Calculated properties

With r2SCAN+U, we obtain for FeSbO3 in No. 14 a formation energy of -1.52 eV per atom.
Calculations on the barium zirconium arsenide Ba4ZrAs4 in No. 137 with r2SCAN+rVV10 yield a shear modulus of 17 GPa and a Young's modulus of 44 GPa.
With HSE06 hybrid DFT, we obtain for Ag2Au4Ga3Al3O12 in C2/m a formation energy of -1.60 eV per atom.
Calculations on a (210) slab of modderite (CoAs) (slab: large) with r2SCAN meta-GGA yield an adsorption energy of H by r2SCAN of -0.20 eV, an adsorption energy of S by r2SCAN of -0.57 eV and an adsorption energy of H less that of S by r2SCAN of 0.36 eV.
With r2SCAN meta-GGA, we obtain for a (110) slab of potassium zinc sulfide K2ZnS2 in No. 72 a surface energy of 0.30 J/m².
With r2SCAN meta-GGA, we obtain for the (110) surface of Pb3Hf2O10 in Pbcn a surface energy of 1.20 J/m².
With r2SCAN meta-GGA, we obtain for ScNi2P2 in P-3m1 a shear modulus of 59 GPa and a Young's modulus of 155 GPa.
With r2SCAN+rVV10, we obtain for RbIr4In6 intermetallic in No. 187 a volume of 20.7 Å³ per atom.
With r2SCAN meta-GGA, we obtain for Ca2GdO3 in P-3m1 a formation energy of -3.11 eV per atom.
With r2SCAN+U, we obtain for the lanthanum molybdenum oxide La12Mo11O36 in No. 1 a density of 6.96 g/cm³ and an energy above competing phases of 28 meV/atom.
With r2SCAN meta-GGA, we obtain for NiPdAl2 intermetallic in No. 123 a shear modulus of 71 GPa and a Young's modulus of 187 GPa.
With r2SCAN meta-GGA, we obtain for the yttrium zirconium germanide YZrGe2 in No. 11 a volume of 20.6 Å³ per atom.
With r2SCAN meta-GGA, we obtain for the rubidium copper tantalum sulfide RbCu2TaS4 in No. 12 a shear modulus of 24 GPa and a Young's modulus of 59 GPa.
Calculations on a (11-24) slab of YThCu6Be4 intermetallic in No. 191 with r2SCAN meta-GGA yield a surface energy of 1.72 J/m².
Calculations on the (10-1) NdYB2N4 surface in No. 5 with r2SCAN meta-GGA (remark: 4f levels left out) yield an ionization potential of 3.20 eV.
With r2SCAN+rVV10, we obtain for a (11-20) slab of nickel telluride Ni3Te in No. 194 (remark: perhaps lowered by a distortion) a surface energy of 0.93 J/m².